{"compound": "KTaWSi4N8", "space_group": "Pmm2", "method": "r2SCAN meta-GGA", "volumetric mass density [g/cm^3]": 5.88, "formation energy with respect to competing phases [meV atom⁻¹]": 21, "cohesive energy Ec [eV atom⁻¹]": 6.07}
{"compound": "Bi1 Li2 S4 Sb1", "space_group": "R-3m, No. 166", "method": "r2SCAN+rVV10", "volumetric mass density [g/cm^3]": 4.75, "formation energy with respect to competing phases [meV atom⁻¹]": 24, "cohesive energy Ec [eV atom⁻¹]": 3.40}
{"compound": "KW2SbO8", "space_group": "P-1", "method": "r2SCAN meta-GGA", "volumetric mass density [g/cm^3]": 5.91, "formation energy with respect to competing phases [meV atom⁻¹]": 35, "cohesive energy Ec [eV atom⁻¹]": 5.64}
{"compound": "Ge1 S4 Sb1 Ta2", "space_group": "P-3m1, No. 164", "method": "vdW-DF3-opt2", "volumetric mass density [g/cm^3]": 7.06, "formation energy with respect to competing phases [meV atom⁻¹]": 62, "D(EF) [per eV per atom]": 0.25}
{"compound": "Al1 N4 P1 Si1", "space_group": "P2_1/m, No. 11", "method": "r2SCAN meta-GGA", "volumetric mass density [g/cm^3]": 3.17, "formation energy with respect to competing phases [meV atom⁻¹]": -21, "cohesive energy Ec [eV atom⁻¹]": 5.47}
{"compound": "Ge1 Li1 Mg4 Pd4 Sb3", "space_group": "Pmm2, No. 25", "method": "r2SCAN+rVV10", "volumetric mass density [g/cm^3]": 6.57, "cohesive energy Ec [eV atom⁻¹]": 3.63, "D(EF) [per eV per atom]": 0.30}
{"compound": "Ac2 H1 O2 P1", "space_group": "Cmcm, No. 63", "method": "r2SCAN+D4", "volumetric mass density [g/cm^3]": 7.48, "formation energy with respect to competing phases [meV atom⁻¹]": -7}
{"compound": "As3 Ni3 Sr1", "space_group": "Pm-3, No. 200", "method": "r2SCAN meta-GGA", "volumetric mass density [g/cm^3]": 6.18, "cohesive energy Ec [eV atom⁻¹]": 4.01, "D(EF) [per eV per atom]": 0.782}
{"compound": "Ca1 Nd2 Se2 Te8", "space_group": "P-4m2, No. 115", "method": "r2SCAN+D3", "volumetric mass density [g/cm^3]": 6.32, "formation energy with respect to competing phases [meV atom⁻¹]": 69, "D(EF) [per eV per atom]": 0.24}
{"compound": "Pt1 S4 Sn1", "space_group": "R-3m, No. 166", "method": "r2SCAN+rVV10", "volumetric mass density [g/cm^3]": 5.74, "formation energy with respect to competing phases [meV atom⁻¹]": 35, "cohesive energy Ec [eV atom⁻¹]": 4.12}
{"compound": "MoTc6C", "space_group": "P21", "method": "r2SCAN meta-GGA", "volumetric mass density [g/cm^3]": 10.76, "formation energy with respect to competing phases [meV atom⁻¹]": 4, "cohesive energy Ec [eV atom⁻¹]": 6.39, "D(EF) [per eV per atom]": 0.64}
{"compound": "cubic antiperovskite Na3HTe", "method": "r2SCAN meta-GGA", "volumetric mass density [g/cm^3]": 3.12, "formation energy with respect to competing phases [meV atom⁻¹]": -8, "cohesive energy Ec [eV atom⁻¹]": 2.37}
{"compound": "Mo2 O4 Zn1", "space_group": "Fd-3m, No. 227", "method": "r2SCAN+U", "volumetric mass density [g/cm^3]": 6.34, "formation energy with respect to competing phases [meV atom⁻¹]": -16}
{"compound": "K1 Na1 P6", "space_group": "P1, No. 1", "method": "r2SCAN meta-GGA", "volumetric mass density [g/cm^3]": 1.95, "formation energy with respect to competing phases [meV atom⁻¹]": 24, "cohesive energy Ec [eV atom⁻¹]": 3.17}
{"compound": "Sb2Te3 (diantimony tritelluride)", "space_group": "C2/m, No. 12", "method": "rev-vdW-DF2", "volumetric mass density [g/cm^3]": 6.40, "formation energy with respect to competing phases [meV atom⁻¹]": 42, "D(EF) [per eV per atom]": 0.01, "measured": "Sb2Te3 (R-3m): density = 6.5 g/cm³ (300 K)"}
{"compound": "B2 Cr1 Fe1 O6", "space_group": "R-3, No. 148", "method": "r2SCAN+U", "volumetric mass density [g/cm^3]": 4.24, "formation energy with respect to competing phases [meV atom⁻¹]": 0}